Computed values

According to DD-r²SCANH with spin-orbit coupling, LiYMgWN4 (space group Pc, monoclinic) has an excess of the least direct gap over the band gap by DD-r2SCANH of 0.24 eV. At the DD-r²SCANH with spin-orbit coupling level, TlYS2 (space group R-3m) shows an excess of the least direct gap over the band gap by DD-r2SCANH of 1.28 eV. According to DD-r²SCANH with spin-orbit coupling, AlAs (space group Pbam, orthorhombic) has an excess of the least direct gap over the band gap by DD-r2SCANH of 0.05 eV. At the DD-r²SCANH level, Mg3P2 (space group Ia-3, cubic) shows an excess of the least direct gap over the band gap by DD-r2SCANH of 0.00 eV. At the DD-r²SCANH with spin-orbit coupling level, CsGeH3 (space group P21/m, monoclinic) shows an excess of the least direct gap over the band gap by DD-r2SCANH of 0.30 eV. At the DD-r²SCANH with spin-orbit coupling level, Li2BeGeS4 (space group I-4, tetragonal) shows an excess of the least direct gap over the band gap by DD-r2SCANH of 0.32 eV. At the DD-r²SCANH with spin-orbit coupling level, HfSnO4 (space group P2/c, monoclinic) shows an excess of the least direct gap over the band gap by DD-r2SCANH of 0.04 eV. According to DD-r²SCANH with spin-orbit coupling, Si3As2S3 (space group Imm2, orthorhombic) has an excess of the least direct gap over the band gap by DD-r2SCANH of 0.00 eV. According to DD-r²SCANH with spin-orbit coupling, MgAl3GeN5 (space group P21, monoclinic) has an excess of the least direct gap over the band gap by DD-r2SCANH of 0.00 eV. According to DD-r²SCANH with spin-orbit coupling, NiSiSe (space group Pca21) has an excess of the least direct gap over the band gap by DD-r2SCANH of 0.39 eV. According to DD-r²SCANH, BeAlBS4 (space group I-4, tetragonal) has an excess of the least direct gap over the band gap by DD-r2SCANH of 0.00 eV. According to DD-r²SCANH with spin-orbit coupling, Cs4TeI2 (space group I4/mmm, tetragonal) has an excess of the least direct gap over the band gap by DD-r2SCANH of 0.18 eV. At the DD-r²SCANH with spin-orbit coupling level, K2TeSe2 (space group Cmc21, orthorhombic) shows an excess of the least direct gap over the band gap by DD-r2SCANH of 0.15 eV. At the DD-r²SCANH with spin-orbit coupling level, Zn(OH)2·H2O (space group P31c, trigonal) shows an excess of the least direct gap over the band gap by DD-r2SCANH of 0.00 eV. At the DD-r²SCANH with spin-orbit coupling level, Ag2CdO4 (space group I41/amd, tetragonal) shows an excess of the least direct gap over the band gap by DD-r2SCANH of 0.30 eV. According to DD-r²SCANH with spin-orbit coupling, TiSeO4 (space group Pna21, orthorhombic) has an excess of the least direct gap over the band gap by DD-r2SCANH of 0.00 eV. According to DD-r²SCANH, Na2S3 (space group C2, monoclinic) has an excess of the least direct gap over the band gap by DD-r2SCANH of 0.10 eV. According to DD-r²SCANH with spin-orbit coupling, Ba6ZrO8 (space group Fm-3m) has an excess of the least direct gap over the band gap by DD-r2SCANH of 0.00 eV. According to DD-r²SCANH with spin-orbit coupling, MoBSe3 (space group P-3m1, trigonal) has an excess of the least direct gap over the band gap by DD-r2SCANH of 0.33 eV. At the DD-r²SCANH level, AlSiCN (space group P3m1, trigonal) shows an excess of the least direct gap over the band gap by DD-r2SCANH of 0.99 eV. At the DD-r²SCANH with spin-orbit coupling level, Cs3MgTiBr9 (space group P6322, hexagonal) shows an excess of the least direct gap over the band gap by DD-r2SCANH of 0.02 eV. At the DD-r²SCANH with spin-orbit coupling level, WBSe3 (space group R-3m, rhombohedral) shows an excess of the least direct gap over the band gap by DD-r2SCANH of 0.16 eV. At the DD-r²SCANH with spin-orbit coupling level, Ba5B4O10F2 (space group C2/c, monoclinic) shows an excess of the least direct gap over the band gap by DD-r2SCANH of 0.02 eV. At the DD-r²SCANH with spin-orbit coupling level, CuIn3Se5 (space group P1) shows an excess of the least direct gap over the band gap by DD-r2SCANH of 0.00 eV. According to DD-r²SCANH, Na3NdCl6 (space group R3, rhombohedral) (remark: 4f levels left out) has an excess of the least direct gap over the band gap by DD-r2SCANH of 0.09 eV. According to DD-r²SCANH, CaMgS2 (space group R-3m, rhombohedral) has an excess of the least direct gap over the band gap by DD-r2SCANH of 1.05 eV. According to DD-r²SCANH with spin-orbit coupling, β-Y2Si2O7 (space group C2/m) has an excess of the least direct gap over the band gap by DD-r2SCANH of 0.00 eV. According to DD-r²SCANH with spin-orbit coupling, NaInGeSe4 (space group I-4, tetragonal) has an excess of the least direct gap over the band gap by DD-r2SCANH of 0.01 eV. According to DD-r²SCANH, LiMg2AlS4 (space group I-4, tetragonal) has an excess of the least direct gap over the band gap by DD-r2SCANH of 0.00 eV. At the DD-r²SCANH with spin-orbit coupling level, InSi2P (space group Pmn21, orthorhombic) shows an excess of the least direct gap over the band gap by DD-r2SCANH of 0.00 eV. At the DD-r²SCANH with spin-orbit coupling level, LiHfRhSn (space group F-43m, cubic) shows an excess of the least direct gap over the band gap by DD-r2SCANH of 0.53 eV. According to DD-r²SCANH with spin-orbit coupling, LaNiSbO6 (space group P312, trigonal) has an excess of the least direct gap over the band gap by DD-r2SCANH of 0.02 eV.